Calculated properties

Within HSE06, Na3LiH4Se4 (P2) is found to have a formation energy of -0.68 eV per atom.

The (010) surface plane of Li3Tl2Br5 (C2/m) (4.2 Å film) was studied in HSE06, where its γ_surf equals 0.12 J/m².

Within HSE06, the (100) surface plane of CdSn4Se5 (I4/m) (18.6 Å film) (remark: doubtful: the cells may differ in a second way, such as a distortion that only some of them made, so their differences needn't come from the stated change) is found to have a calculated band gap of 0.99 eV.

Mg3Ru2Ga3 (P-62m) was studied in WC, where its density of states N(E) averaged over approximately EF ± 0.4 eV equals 0.479 states/eV per atom.

Within HSE06, Ag on the Au site (next to 12 Au) in RhAu7 (Fm-3m) (1 in 28) is found to have a density of states N(E) averaged over approximately EF ± 0.4 eV of 0.412 states/eV per atom.

Within SOGGA, a neutral vacancy on the vanadium sublattice in TaNb2VN4 (P3m1) (32-atom cell) is found to have a density of states N(E) averaged over approximately EF ± 0.4 eV of 0.315 states/eV per atom, a spin polarisation in the vicinity of the Fermi level of 18.53 %, a total spin magnetic moment of the cell of 1.412 Bohr magnetons and a highest spin magnetic moment among all atomic sites of 0.436 Bohr magnetons.

Within PBEsol, the (101) surface plane of CaSc2In3 (P4/mmm) (13.6 Å film) is found to have a γ_surf of 1.09 J/m².

Within mBEEF, Cs2RuF2Br4 (I4/mmm) is found to have a highest spin magnetic moment among all atomic sites of 1.646 Bohr magnetons.

Sr2Cu4GeAs3 (P-4m2) was studied in r2SCAN+SOC, where its density of states N(E) averaged over approximately EF ± 0.4 eV equals 0.304 states/eV per atom.

Y2Cu2O5 (C2/m) was studied in PBEsol, where its density of states N(E) averaged over approximately EF ± 0.2 eV equals 0.300 states/eV per atom.

Within HSE06, a film with its surfaces parallel to the (110) planes of AuAg6Zn2 (about 11 Å thick (on the ordered crystal's own axes), with Cu for the outermost Ag) is found to have a density of states N(E) averaged over approximately EF ± 0.2 eV of 0.218 states/eV per atom.

Cu3AgCd2Ge2S4Se4 (C2) was studied in HSE06, where its mixing energy relative to Cu2CdGeS2Se2 and Ag2CdGeS2Se2 in the Fmm2 structure equals 5.644 meV atom⁻¹.